Relaxed structures from a DFT study of these cases:
- W on Ga's site with added H near the interface of amorphous Al2O3 on β-Ga2O3(-201)
- W on Ga's site near the interface of amorphous Al2O3 on β-Ga2O3(-201)

They can include metastable forms and reference structures, such as a clean host or a free molecule. Learned potentials proposed many of the starting structures, and made any amorphous part.

A periodic cell (Al48Ga59HO162W, charge +1, net moment 1 μB), relaxed in r2SCAN:
271
Lattice="10.5862 0 0 0.3246 10.5813 0 0 0 25.3893" pbc="T T T"
Al 0.461 9.945 0.013
Ga 5.973 8.684 0.114
Ga 3.68 6.669 0.194
Ga 9.879 2.27 0.323
Ga 7.836 0.146 0.405
Ga 1.679 4.261 0.401
O 3.37 4.868 0.811
O 5.446 6.948 0.787
O 0.981 2.699 1.074
O 0.387 5.528 1.067
O 7.589 9.097 1.058
O 4.767 9.95 1.103
O 9.597 0.481 1.173
O 3.881 1.917 1.216
O 6.205 4.017 1.15
O 8.38 6.144 1.159
O 6.656 1.422 1.273
O 2.608 7.696 1.27
O 10.485 8.501 1.307
O 1.855 10.438 1.301
O 8.815 3.393 1.4
Ga 4.338 3.77 2.045
Ga 6.457 5.89 2.014
Ga 3.216 9.271 2.139
Ga 2.076 1.613 2.182
Ga 1.038 7.191 2.225
Ga 8.689 8.027 2.174
Ga 5.087 0.781 2.373
Ga 7.286 2.894 2.459
Ga 9.384 4.949 2.464
Ga 10.84 10.117 2.615
O 4.943 5.301 3.126
O 2.777 3.202 3.168
O 7.122 7.37 3.161
O 3.327 0.399 3.267
O 5.502 2.518 3.306
O 7.664 4.638 3.349
O 9.893 6.717 3.252
O 2.079 6.047 3.412
O 4.292 8.199 3.411
O 1.49 8.843 3.398
O 0.647 1.075 3.485
O 9.255 9.45 3.452
O 8.329 1.765 3.597
O 10.517 3.926 3.562
O 6.406 10.308 3.596
Ga 3.793 6.503 3.948
Ga 1.655 4.372 4.026
Ga 5.99 8.545 4.012
Ga 7.796 0.103 4.149
Ga 10.018 2.259 4.149
Ga 3.041 0.53 5.058
Ga 5.375 2.787 5.1
Ga 9.75 6.888 5.116
Ga 7.568 4.782 5.194
Ga 1.37 8.953 5.236
O 7.06 3.092 5.733
O 9.261 5.218 5.725
O 0.837 7.29 5.737
O 3.059 9.451 5.731
O 4.738 1.118 5.846
O 4.276 3.975 5.899
O 1.448 4.559 5.897
O 6.436 5.99 5.941
O 3.679 6.662 5.855
O 5.884 8.739 5.906
O 7.666 0.244 5.997
O 1.944 1.663 5.957
O 9.829 2.39 5.992
O 8.611 8.055 5.953
O 10.77 10.148 5.98
H 4.383 1.471 6.735
Ga 4.105 8.356 6.911
Ga 0.438 1.092 7.028
Ga 8.101 2.022 6.99
W 2.645 3.304 7
Ga 10.239 4.152 6.994
Ga 4.9 5.452 6.971
Ga 1.891 6.287 6.958
Ga 7.088 7.473 6.979
Ga 9.251 9.556 7.004
Ga 6.347 10.384 7.026
O 9.298 0.748 8.012
O 6.561 1.413 7.983
O 0.828 2.843 8.003
O 8.704 3.561 8.011
O 3.166 5.123 7.982
O 0.365 5.643 8.013
O 5.313 7.145 7.981
O 2.54 7.808 7.95
O 7.503 9.191 8.032
O 4.745 9.872 7.955
O 3.864 2.027 8.117
O 1.557 0.048 8.234
O 5.899 4.298 8.218
O 8.107 6.403 8.225
O 10.287 8.497 8.23
Ga 3.256 0.411 8.823
Ga 5.479 2.619 8.84
Ga 7.575 4.755 8.829
Ga 9.796 6.826 8.821
Ga 1.385 8.952 8.801
Ga 9.191 0.91 9.877
Ga 0.781 3.038 9.875
Ga 2.99 5.166 9.868
Ga 5.177 7.264 9.856
Ga 7.365 9.352 9.908
O 2.525 3.441 10.318
O 0.308 1.346 10.412
O 4.686 5.59 10.432
O 6.872 7.67 10.435
O 9.058 9.802 10.429
O 3.127 0.639 10.645
O 8.023 2.118 10.62
O 10.213 4.244 10.626
O 4.005 8.461 10.602
O 6.184 10.577 10.603
O 5.294 2.767 10.668
O 7.471 4.89 10.687
O 1.827 6.346 10.654
O 9.672 6.987 10.676
O 1.26 9.09 10.651
Ga 1.349 0.279 11.65
Ga 6.483 1.528 11.674
Ga 3.53 2.417 11.667
Ga 8.666 3.656 11.669
Ga 5.702 4.538 11.726
Ga 0.26 5.769 11.697
Ga 7.894 6.626 11.733
Ga 2.46 7.876 11.671
Ga 10.093 8.732 11.688
Ga 4.648 9.987 11.655
O 1.98 1.825 12.623
O 4.118 3.965 12.65
O 10.711 10.283 12.647
O 4.734 1.171 12.719
O 6.927 3.291 12.74
O 6.326 6.066 12.72
O 8.532 8.172 12.674
O 2.883 9.613 12.675
O 7.528 0.437 12.832
O 9.716 2.574 12.825
O 1.312 4.671 12.829
O 9.122 5.409 12.777
O 0.693 7.53 12.79
O 5.694 8.905 12.829
O 3.471 6.846 12.937
Ga 9.221 0.9 13.363
Ga 0.818 3.007 13.401
Ga 7.373 9.348 13.433
Ga 2.966 5.157 13.464
Ga 5.162 7.273 13.479
Al 2.794 9.732 14.449
Al 4.67 1.207 14.529
Al 6.887 3.379 14.545
Al 9.138 5.493 14.607
Al 0.565 7.64 14.611
O 4.456 10.146 14.938
O 6.3 1.755 14.995
O 1.298 0.255 15.139
O 8.546 3.87 15.072
O 0.192 5.968 15.109
O 9.084 0.984 15.192
O 0.739 2.925 15.223
O 5.663 4.531 15.204
O 2.169 8.234 15.163
O 3.525 2.311 15.35
O 2.881 5.052 15.266
O 8.009 6.678 15.312
O 5.329 7.374 15.319
O 7.264 9.491 15.263
O 9.986 8.756 15.397
Al 6.432 6.07 15.924
Al 1.856 1.721 16.013
Al 7.304 0.677 16.122
Al 4.063 3.897 16.099
Al 9.638 2.734 16.219
Al 5.56 9.054 16.173
Al 10.497 10.355 16.179
Al 1.356 5.153 16.448
Al 8.459 8.295 16.431
Al 2.343 8.308 16.973
O 5.643 0.133 17.059
O 0.109 1.379 17.123
O 7.969 2.258 17.065
O 10.471 4.178 17.184
O 8.723 10.201 17.238
O 1.5 6.781 17.34
O 6.746 8.079 17.338
O 3.95 9.052 17.26
O 2.644 4.167 17.427
O 6.93 5.242 17.392
O 1.04 9.46 17.449
O 2.607 1.04 17.546
O 5.091 3.511 17.661
O 9.307 7.188 17.699
Al 4.093 0.145 17.918
Al 6.971 3.401 18.093
Al 1.079 0.429 18.285
Al 8.208 5.937 18.362
Al 3.808 4.111 18.72
Al 0.322 7.416 18.683
Al 7.788 0.535 18.82
Al 10.211 4.098 18.916
O 8.459 4.249 18.989
Al 6.622 8.265 19.112
O 6.619 1.908 19.167
O 10.699 5.742 19.549
O 2.101 7.903 19.614
O 4.364 0.439 19.668
O 4.173 5.559 19.655
O 7.477 6.8 19.718
O 4.92 8.334 19.713
O 7.538 9.629 19.707
O 9.138 0.683 19.891
O 0.46 2.865 19.852
O 10.296 8.579 19.917
O 1.163 0.166 19.953
O 3.487 2.934 19.998
Al 3.603 7.171 20.109
Al 5.21 2.06 20.274
Al 1.937 3.062 20.809
Al 1.227 9.098 20.841
Al 4.406 9.707 20.792
Al 10.526 1.27 20.894
Al 9.053 9.598 20.857
O 5.816 3.718 20.962
Al 5.031 5.297 21.33
Al 0.327 5.819 21.294
Al 7.986 6.49 21.388
O 1.664 4.655 21.657
O 9.243 5.238 21.836
O 4.081 6.856 21.799
O 2.907 9.419 21.764
O 1.569 1.817 21.945
O 8.641 8.029 21.917
O 10.596 10.235 21.921
O 5.396 1.474 21.975
O 0.904 7.321 21.995
O 6.407 6.238 22.074
O 5.531 9.314 22.09
O 9.494 2.208 22.234
O 8.139 10.539 22.322
Al 6.154 0.065 22.74
Al 5.612 3.138 22.748
O 4.295 4.41 22.763
Al 5.479 7.636 22.819
Al 8.896 3.738 22.885
Al 9.259 0.644 23.201
Al 2.651 4.76 23.151
O 7.198 3.711 23.482
Al 3.098 9.404 23.548
Al 1.735 1.717 23.663
Al 0.971 7.368 23.726
Al 8.621 8.297 23.66
O 6.915 7.964 23.993
O 3.05 0.527 24.093
O 2.064 3.404 24.136
O 2.176 6.119 24.215
O 9.857 7.046 24.236
O 4.26 8.147 24.19
O 1.521 8.948 24.259
O 0.236 1.03 24.354
O 5.276 2.426 24.401
O 9.756 4.144 24.409
O 9.404 9.731 24.408
O 6.195 10.5 24.5
O 8.254 1.678 24.678
Al 4.486 0.983 25.115
Al 6.826 2.895 25.125
Al 9.571 5.663 25.287

A periodic cell (Al48Ga59HO162W, charge +4), relaxed in r2SCAN:
271
Lattice="10.5862 0 0 0.3246 10.5813 0 0 0 25.3893" pbc="T T T"
Ga 5.998 8.666 0.106
Ga 3.707 6.653 0.167
Ga 9.916 2.279 0.298
Ga 7.867 0.131 0.39
Ga 1.709 4.26 0.359
O 3.386 4.858 0.849
O 5.461 6.936 0.822
O 1.012 2.717 1.107
O 6.243 3.993 1.139
O 0.405 5.521 1.079
O 7.612 9.088 1.074
O 4.798 9.886 1.136
O 9.626 0.481 1.187
O 3.917 1.882 1.213
O 8.399 6.126 1.152
O 6.694 1.382 1.299
O 2.656 7.652 1.311
O 10.512 8.498 1.315
O 1.882 10.431 1.31
O 8.882 3.357 1.456
Ga 4.386 3.731 2.017
Ga 6.495 5.862 1.986
Ga 3.245 9.248 2.119
Ga 2.115 1.588 2.155
Ga 1.048 7.17 2.182
Ga 8.718 8.019 2.153
Ga 5.146 0.726 2.332
Ga 7.318 2.861 2.43
Ga 9.407 4.941 2.435
Ga 10.874 10.121 2.591
O 2.839 3.149 3.196
O 4.976 5.26 3.155
O 9.915 6.711 3.237
O 7.165 7.329 3.184
O 3.361 0.356 3.254
O 5.537 2.492 3.296
O 7.68 4.621 3.325
O 1.53 8.849 3.397
O 0.69 1.069 3.532
O 2.075 6.051 3.459
O 4.271 8.206 3.537
O 9.324 9.426 3.497
O 10.518 3.954 3.618
O 6.462 10.253 3.581
O 8.327 1.772 3.666
Ga 1.681 4.341 3.892
Ga 3.814 6.469 3.895
Ga 6.024 8.504 3.991
Ga 7.836 0.072 4.145
Ga 10.032 2.258 4.101
Ga 3.292 0.43 5.041
Ga 5.488 2.546 5.1
Ga 7.541 4.799 5.134
Ga 9.737 6.916 5.071
Ga 1.326 8.983 5.185
O 9.239 5.244 5.7
O 0.839 7.303 5.721
O 4.886 0.956 5.763
O 7.063 3.128 5.781
O 1.612 4.409 5.881
O 6.421 5.985 5.94
O 3.666 6.515 5.913
O 5.849 8.697 5.916
O 2.968 9.524 5.916
O 7.703 0.276 6.013
O 2.198 1.736 5.994
O 9.927 2.445 6.009
O 4.228 3.697 5.992
O 8.619 8.076 5.952
O 10.806 10.196 6.041
Ga 1.883 6.302 6.921
Ga 4.159 8.309 6.933
Ga 8.054 2.027 7.019
W 2.709 3.236 6.956
Ga 10.14 4.197 6.974
Ga 4.951 5.473 7.001
Ga 7.1 7.499 6.977
Ga 9.228 9.568 7.025
Ga 6.295 10.446 6.961
Ga 0.321 1.163 7.061
H 2.405 10.141 7.195
O 0.362 5.633 7.927
O 9.295 0.797 8.041
O 6.51 1.44 7.997
O 1.009 2.87 7.996
O 8.701 3.559 8.024
O 3.037 4.888 8.012
O 5.291 7.119 8.01
O 2.566 7.755 7.959
O 7.477 9.226 8.004
O 4.743 9.874 7.968
O 2.021 10.541 8.065
O 3.721 2.179 8.218
O 5.88 4.306 8.185
O 8.117 6.391 8.188
O 10.321 8.483 8.205
Ga 7.565 4.772 8.844
Ga 9.79 6.82 8.818
Ga 3.401 0.418 8.927
Ga 5.478 2.647 8.876
Ga 1.399 8.831 8.877
Ga 9.165 0.929 9.94
Ga 5.146 7.288 9.913
Ga 7.317 9.389 9.896
Ga 0.773 3.052 9.961
Ga 2.952 5.168 9.976
O 0.35 1.304 10.28
O 2.505 3.448 10.37
O 4.67 5.584 10.391
O 6.862 7.687 10.394
O 9.033 9.8 10.381
O 5.795 0.034 10.572
O 7.988 2.152 10.604
O 10.179 4.279 10.58
O 1.78 6.408 10.605
O 3.96 8.504 10.588
O 3.094 0.667 10.667
O 5.263 2.788 10.677
O 7.438 4.908 10.676
O 9.657 7.008 10.654
O 1.251 9.133 10.651
Ga 1.32 0.308 11.688
Ga 6.457 1.55 11.7
Ga 3.513 2.442 11.737
Ga 8.632 3.691 11.69
Ga 0.222 5.808 11.717
Ga 7.861 6.657 11.735
Ga 2.428 7.909 11.72
Ga 10.048 8.758 11.698
Ga 4.627 10.005 11.715
Ga 5.681 4.558 11.757
O 1.93 1.862 12.607
O 4.091 4.006 12.649
O 10.66 10.328 12.595
O 4.707 1.186 12.729
O 6.907 3.311 12.741
O 6.292 6.102 12.687
O 8.504 8.193 12.656
O 2.856 9.639 12.686
O 7.518 0.434 12.792
O 9.724 2.571 12.753
O 1.305 4.689 12.784
O 9.099 5.429 12.754
O 0.675 7.564 12.781
O 5.695 8.899 12.806
O 3.465 6.85 12.907
Ga 9.189 0.931 13.383
Ga 0.785 3.048 13.425
Ga 2.935 5.185 13.495
Ga 5.141 7.289 13.511
Ga 7.358 9.363 13.459
Al 2.778 9.75 14.482
Al 4.658 1.213 14.569
Al 6.876 3.397 14.573
Al 9.118 5.518 14.612
Al 0.551 7.659 14.641
O 4.45 10.143 14.917
O 6.295 1.762 14.97
O 8.552 3.882 15.029
O 1.278 0.289 15.117
O 10.767 5.976 15.081
O 9.068 1.001 15.19
O 0.721 2.957 15.226
O 5.649 4.556 15.198
O 2.159 8.245 15.168
O 3.505 2.33 15.34
O 2.862 5.069 15.277
O 7.984 6.7 15.293
O 5.306 7.387 15.329
O 7.248 9.507 15.27
O 9.962 8.779 15.39
Al 6.419 6.093 15.948
Al 1.833 1.742 16.023
Al 7.278 0.707 16.146
Al 4.052 3.908 16.111
Al 9.618 2.762 16.229
Al 5.542 9.068 16.192
Al 10.475 10.374 16.191
Al 8.443 8.309 16.443
Al 1.339 5.161 16.466
O 5.612 0.162 17.036
O 7.943 2.307 17.02
Al 2.33 8.32 17.001
O 0.096 1.402 17.117
O 10.448 4.198 17.183
O 8.702 10.228 17.246
O 1.471 6.793 17.326
O 6.73 8.086 17.336
O 3.938 9.072 17.26
O 2.633 4.171 17.428
O 6.938 5.244 17.387
O 1.027 9.487 17.435
O 2.593 1.057 17.542
O 5.085 3.519 17.654
O 9.293 7.194 17.691
Al 4.077 0.164 17.926
Al 6.964 3.408 18.098
Al 1.067 0.449 18.285
Al 8.217 5.926 18.366
Al 3.805 4.113 18.721
Al 0.306 7.405 18.683
Al 7.78 0.511 18.855
Al 10.203 4.087 18.922
O 8.452 4.238 18.997
Al 6.619 8.248 19.12
O 6.623 1.895 19.151
O 10.688 5.736 19.544
O 2.107 7.903 19.588
O 4.367 0.437 19.67
O 4.174 5.558 19.654
O 7.48 6.787 19.718
O 4.921 8.327 19.72
O 7.534 9.609 19.725
O 0.461 2.848 19.841
O 1.166 0.159 19.948
O 9.137 0.664 19.909
O 10.302 8.569 19.917
O 3.495 2.927 19.991
Al 3.601 7.167 20.111
Al 5.214 2.052 20.265
Al 1.942 3.049 20.791
Al 1.239 9.092 20.826
Al 4.41 9.701 20.789
Al 10.536 1.257 20.891
O 5.825 3.713 20.943
Al 9.063 9.573 20.86
Al 5.041 5.294 21.314
Al 0.339 5.81 21.286
Al 7.995 6.47 21.384
O 1.67 4.641 21.647
O 9.263 5.227 21.846
O 4.082 6.846 21.805
O 2.909 9.406 21.757
O 1.578 1.805 21.93
O 8.658 8.007 21.912
O 10.61 10.219 21.93
O 5.42 1.469 21.972
O 0.932 7.305 21.989
O 6.416 6.227 22.073
O 5.515 9.31 22.113
O 9.51 2.192 22.241
O 8.151 10.501 22.349
Al 6.162 0.054 22.738
Al 5.632 3.141 22.718
O 4.315 4.406 22.757
Al 5.49 7.618 22.81
Al 8.922 3.729 22.873
Al 2.669 4.75 23.123
Al 9.277 0.629 23.186
O 7.222 3.709 23.462
Al 3.123 9.383 23.532
Al 1.756 1.702 23.638
Al 8.635 8.302 23.643
Al 0.992 7.358 23.714
O 6.932 7.956 23.997
O 3.065 0.511 24.088
O 2.093 3.386 24.124
O 2.182 6.085 24.236
O 9.88 7.051 24.238
O 4.274 8.115 24.207
O 1.552 8.93 24.274
O 0.261 1.029 24.365
O 5.293 2.439 24.39
O 9.771 4.117 24.431
O 9.423 9.729 24.424
O 6.205 10.499 24.514
O 8.271 1.685 24.697
Al 4.5 1.001 25.068
Al 6.852 2.899 25.074
Al 9.593 5.662 25.266
Al 0.484 9.948 25.379

A periodic cell (Al48Ga59HO162W, charge +4), relaxed in r2SCAN:
271
Lattice="10.5862 0 0 0.3246 10.5813 0 0 0 25.3893" pbc="T T T"
Ga 6.001 8.662 0.108
Ga 3.709 6.65 0.168
Ga 9.912 2.284 0.295
Ga 7.862 0.131 0.384
Ga 1.709 4.265 0.352
O 5.46 6.936 0.827
O 3.386 4.857 0.852
O 1.009 2.721 1.102
O 6.239 3.994 1.149
O 0.403 5.521 1.083
O 7.614 9.088 1.076
O 4.801 9.885 1.13
O 9.624 0.483 1.18
O 3.92 1.884 1.211
O 8.396 6.125 1.159
O 6.699 1.383 1.309
O 2.653 7.651 1.306
O 10.508 8.496 1.315
O 1.881 10.432 1.299
O 8.873 3.36 1.454
Ga 4.387 3.733 2.023
Ga 6.491 5.861 1.996
Ga 2.114 1.591 2.136
Ga 3.247 9.246 2.105
Ga 1.044 7.165 2.176
Ga 8.714 8.015 2.157
Ga 5.155 0.726 2.329
Ga 7.321 2.858 2.444
Ga 9.404 4.934 2.444
Ga 10.869 10.126 2.575
O 3.36 0.35 3.229
O 2.837 3.142 3.199
O 4.968 5.268 3.163
O 9.907 6.705 3.242
O 7.156 7.332 3.191
O 5.536 2.494 3.308
O 7.675 4.62 3.335
O 1.53 8.851 3.384
O 0.699 1.06 3.532
O 2.072 6.053 3.455
O 4.256 8.221 3.549
O 9.331 9.425 3.503
O 10.519 3.941 3.625
O 6.463 10.25 3.583
O 8.342 1.769 3.677
Ga 1.68 4.343 3.893
Ga 3.807 6.479 3.907
Ga 6.014 8.506 4.002
Ga 10.048 2.245 4.135
Ga 7.836 0.072 4.154
Ga 3.279 0.514 4.994
Ga 5.473 2.57 5.117
Ga 7.529 4.793 5.145
Ga 9.711 6.899 5.077
Ga 1.219 8.991 5.144
O 9.23 5.227 5.704
O 0.815 7.308 5.711
O 4.872 0.963 5.75
O 7.068 3.117 5.785
O 2.222 1.788 5.946
O 1.615 4.441 5.879
O 3.66 6.55 5.916
O 8.586 8.064 5.945
O 5.82 8.692 5.926
O 2.901 9.591 5.904
O 7.676 0.269 6.019
O 9.96 2.427 6.042
O 4.233 3.729 6.013
O 6.404 5.972 5.954
O 10.746 10.202 6.019
H 2.542 10.006 6.782
Ga 1.876 6.324 6.921
Ga 8.04 2.018 7.037
W 2.677 3.252 6.965
Ga 10.133 4.195 6.99
Ga 4.931 5.443 7.015
Ga 7.086 7.479 6.992
Ga 4.175 8.275 6.979
Ga 9.184 9.56 7.026
Ga 6.262 10.445 6.968
Ga 0.312 1.113 7.117
O 0.36 5.644 7.923
O 2.541 7.803 7.932
O 4.687 9.888 7.946
O 1.631 0.014 8.045
O 6.487 1.432 7.998
O 1.029 2.913 8.01
O 8.699 3.55 8.035
O 3.063 4.928 8.005
O 5.295 7.098 8.033
O 7.445 9.216 8.008
O 9.263 0.79 8.055
O 3.704 2.194 8.208
O 5.885 4.292 8.202
O 8.123 6.382 8.193
O 10.297 8.493 8.19
Ga 9.795 6.83 8.824
Ga 1.375 8.931 8.824
Ga 3.286 0.434 8.873
Ga 5.459 2.634 8.886
Ga 7.564 4.766 8.86
Ga 5.161 7.272 9.938
Ga 7.32 9.384 9.903
Ga 9.155 0.933 9.955
Ga 0.775 3.062 9.991
Ga 2.96 5.17 9.971
O 0.337 1.32 10.289
O 2.513 3.45 10.368
O 4.677 5.572 10.404
O 6.876 7.68 10.401
O 9.037 9.798 10.381
O 5.811 0.029 10.583
O 3.096 0.661 10.646
O 7.981 2.158 10.611
O 10.173 4.287 10.586
O 1.784 6.396 10.609
O 3.971 8.491 10.588
O 1.253 9.133 10.629
O 5.26 2.782 10.685
O 7.439 4.909 10.69
O 9.662 7.011 10.658
Ga 1.328 0.301 11.673
Ga 6.456 1.546 11.706
Ga 3.518 2.436 11.735
Ga 8.63 3.693 11.702
Ga 0.227 5.811 11.722
Ga 7.865 6.656 11.749
Ga 2.43 7.908 11.697
Ga 10.054 8.756 11.693
Ga 4.629 10.003 11.691
Ga 5.682 4.554 11.772
O 1.93 1.859 12.596
O 10.666 10.327 12.588
O 4.706 1.181 12.728
O 6.907 3.31 12.75
O 4.091 3.999 12.658
O 6.29 6.104 12.695
O 8.509 8.195 12.659
O 2.858 9.636 12.674
O 7.524 0.435 12.797
O 9.725 2.571 12.758
O 1.304 4.685 12.787
O 9.101 5.43 12.762
O 0.678 7.563 12.777
O 5.692 8.902 12.803
O 3.462 6.851 12.903
Ga 9.197 0.926 13.383
Ga 0.791 3.042 13.425
Ga 2.936 5.186 13.493
Ga 5.135 7.295 13.51
Ga 7.357 9.363 13.456
Al 2.779 9.748 14.47
Al 4.658 1.21 14.566
Al 6.877 3.393 14.58
Al 9.121 5.516 14.619
Al 0.553 7.659 14.635
O 4.449 10.141 14.918
O 6.294 1.758 14.973
O 8.553 3.88 15.035
O 1.281 0.285 15.115
O 0.184 5.977 15.082
O 9.071 0.999 15.191
O 0.724 2.952 15.226
O 5.651 4.553 15.202
O 2.161 8.245 15.163
O 3.507 2.327 15.34
O 2.863 5.068 15.277
O 7.986 6.698 15.296
O 5.306 7.386 15.329
O 7.249 9.505 15.27
O 9.965 8.777 15.388
Al 6.419 6.092 15.947
Al 1.837 1.737 16.021
Al 7.28 0.702 16.144
Al 4.053 3.906 16.11
Al 9.621 2.757 16.229
Al 5.543 9.066 16.191
Al 10.477 10.37 16.19
Al 8.444 8.307 16.44
Al 1.343 5.161 16.465
O 5.616 0.158 17.039
O 7.945 2.301 17.023
Al 2.333 8.319 16.992
O 0.098 1.398 17.117
O 10.453 4.196 17.182
O 8.705 10.225 17.245
O 1.477 6.792 17.327
O 6.732 8.084 17.336
O 3.94 9.069 17.262
O 2.637 4.172 17.429
O 6.939 5.243 17.388
O 1.029 9.482 17.435
O 2.596 1.054 17.543
O 5.088 3.516 17.654
O 9.297 7.193 17.691
Al 4.079 0.161 17.927
Al 6.966 3.406 18.098
Al 1.07 0.444 18.283
Al 8.218 5.927 18.365
Al 3.808 4.113 18.721
Al 0.31 7.406 18.681
Al 7.781 0.512 18.851
Al 10.206 4.088 18.919
O 8.455 4.238 18.996
Al 6.621 8.248 19.119
O 6.625 1.896 19.154
O 10.691 5.735 19.543
O 2.107 7.901 19.594
O 4.369 0.437 19.672
O 4.178 5.558 19.655
O 7.482 6.787 19.717
O 4.924 8.327 19.723
O 7.535 9.609 19.724
O 0.462 2.849 19.84
O 1.167 0.158 19.947
O 9.138 0.664 19.907
O 10.303 8.568 19.918
O 3.499 2.928 19.993
Al 3.603 7.166 20.111
Al 5.216 2.053 20.267
Al 1.944 3.048 20.789
Al 1.24 9.092 20.825
Al 4.411 9.701 20.79
Al 10.537 1.257 20.887
O 5.829 3.713 20.947
Al 9.064 9.574 20.857
Al 5.043 5.294 21.315
Al 0.341 5.81 21.284
Al 7.998 6.471 21.382
O 1.673 4.64 21.645
O 9.265 5.228 21.846
O 4.083 6.845 21.806
O 2.91 9.407 21.758
O 1.58 1.804 21.928
O 8.658 8.008 21.913
O 10.611 10.221 21.928
O 5.42 1.471 21.976
O 0.931 7.303 21.992
O 6.418 6.229 22.073
O 5.513 9.312 22.118
O 9.511 2.195 22.24
O 8.151 10.504 22.345
Al 6.163 0.056 22.738
Al 5.636 3.143 22.721
O 4.319 4.408 22.76
Al 5.491 7.617 22.81
Al 8.923 3.732 22.873
Al 2.671 4.749 23.121
Al 9.277 0.63 23.181
O 7.224 3.716 23.467
Al 3.124 9.381 23.532
Al 1.757 1.701 23.635
Al 8.635 8.3 23.643
Al 0.991 7.354 23.715
O 6.933 7.955 23.999
O 3.068 0.51 24.088
O 2.096 3.384 24.122
O 2.179 6.079 24.239
O 9.878 7.049 24.243
O 4.274 8.112 24.208
O 1.552 8.928 24.272
O 0.261 1.03 24.361
O 5.299 2.442 24.394
O 9.772 4.117 24.434
O 9.421 9.73 24.42
O 6.214 10.503 24.517
O 8.269 1.688 24.697
Al 4.504 1.003 25.066
Al 6.855 2.908 25.081
Al 9.588 5.662 25.272
Al 0.483 9.95 25.369
